First-principles data

| Formula | Space group | Method | N(E) within ~0.2 eV of EF [states/eV per atom] |
|---|---|---|---|
| CdCu₂ | I4/mmm, No. 139 | PW91 | 0.294 |